Computed values

[TASK] Cs₂SnHgCl₆ (cesium tin mercury chloride) (R-3, rhombohedral) (remark: doubtful): electron effective mass = 0.24 electron masses
[PBEsol+U] KLuTe₂ (potassium lutetium telluride) (R-3m, rhombohedral): electron effective mass = 0.42 electron masses
[PBEsol] vacancy-ordered double perovskite Cs₂TeCl₆: electron effective mass = 0.61 electron masses
[LDA] Ba4Li3AgAs4 (Imm2) (remark: doubtful): electron effective mass = 0.36 electron masses
[r2SCAN] Zn₃Cd₂In₂S₈ (zinc cadmium indium sulfide) (F222, orthorhombic): electron effective mass = 0.19 electron masses
[HLE17] NaIrSe₂ (sodium iridium selenide) (R3m, rhombohedral): electron effective mass = 0.36 electron masses
[r2SCAN] Ca2AlTaO6 (Fm-3m): electron effective mass = 0.79 electron masses
[PBEsol] CaGeF₆ (Fm-3m, cubic): electron effective mass = 0.70 electron masses
[PBEsol] Zn₄HgS₂Se₃ (R3m, rhombohedral): electron effective mass = 0.09 electron masses
[r2SCAN] Zn₃Be₃S₄Te₂ (P3m1, trigonal): electron effective mass = 0.24 electron masses
[PBEsol] NbVO₅ (niobium vanadium oxide) (P4/nmm, tetragonal) (remark: doubtful): electron effective mass = 0.93 electron masses
[PBEsol] Ag2Al2Se3Te (C2): electron effective mass = 0.12 electron masses